{"formula": "CdSiAsN", "sg": "I212121", "xc": "PET-OMat-S (machine-learned potential)", "remark": "doubtful: the cell and its end members may not have kept one structure", "mixing energy relative to CdSiAs2 and CdSiN2 in the I-42d structure [meV/atom]": 165.9}